Within PBEsol, a 2D slab of MoSSe (uniaxial strain ε_yy = +0.75%, y in-plane and ⊥ shortest lattice vector) (remark: doubtful) is found to have a hole mass (harmonic mean over directions) of 0.653 m_e.

Within PBE, cerussite (lead carbonate) (space group Pnma, orthorhombic) (+1% isotropic strain within the (001) plane) (remark: doubtful) is found to have a hole mass (harmonic mean over directions) of 3.262 m_e.

Within PBE, CsPbClI2 (space group Pmmm) (at 3 GPa) is found to have a hole mass (harmonic mean over directions) of 0.391 m_e.

Within GFN1-xTB (tight binding), MoS2Se2W (space group P3m1, trigonal) (+2% [11-20] uniaxial strain) is found to have a hole mass (harmonic mean over directions) of 0.635 m_e, an energy relative to the unstrained cell of 3.405 meV/atom and a uniaxial stress, positive in tension of 2.937 GPa.

open-framework silicon (Si24) (space group Cmcm, orthorhombic) was studied in PBE, where its hole mass (harmonic mean over directions) equals 0.300 m_e. In the lab, Si (phase not stated) shows a hole mass of 0.56 m_e (4.2 K).

Sr2TiSnO6 (space group Pmm2) (at 5 GPa) was studied in PBEsol (remark: doubtful), where its hole mass (harmonic mean over directions) equals 1.079 m_e.

AsGaInP (space group Cm, monoclinic) (-1.5% isotropic strain within the (001) plane) was studied in PBE (remark: doubtful: the gap is so narrow that the bands may be inverted), where its hole mass (harmonic mean over directions) equals 0.054 m_e.

Within GLLB-SC, CaGa2O6Pb (space group R-3, rhombohedral) (pressure: 3 GPa) (remark: doubtful) is found to have a hole mass (harmonic mean over directions) of 2.635 m_e.

AlB5N6 (space group P-62m, hexagonal) (-1.5% [1-100] uniaxial strain) was studied in GFN1-xTB (tight binding) (remark: doubtful), where its hole mass (harmonic mean over directions) equals 1.277 m_e.

Within r²SCAN, AlBa2O6Sb (space group P4/mmm, tetragonal) (remark: doubtful) is found to have a hole mass (harmonic mean over directions) of 1.437 m_e.

Within GLLB-SC, spinel CdS4Y2 (+3% isotropic strain within the (001) plane) is found to have a hole mass (harmonic mean over directions) of 0.757 m_e.

Within r²SCAN+rVV10, Pb2BiNbO6 (space group Amm2) is found to have a hole mass (harmonic mean over directions) of 0.630 m_e.

NbO5V (space group Cm, monoclinic) was studied in PBE+U, where its hole mass (harmonic mean over directions) equals 2.151 m_e.

CaHf2O6Pb (space group P4/mmm, tetragonal) was studied in r²SCAN+rVV10 (remark: doubtful), where its hole mass (harmonic mean over directions) equals 1.863 m_e.

ZrPtS4 (space group P2/m) (+1.5% uniaxial strain along [010]) was studied in vdW-DF-C09, where its hole mass (harmonic mean over directions) equals 0.493 m_e.

HfO6Sr2Ti (space group P4mm, tetragonal) was studied in mBJ, where its hole mass (harmonic mean over directions) equals 1.614 m_e.